DFT results

Y2BiO2 (I4/mmm), neutral vacant O site (Va_{O}), 25-atom supercell, referenced to the pure elements by r²SCAN -> defect formation energy 6.57 eV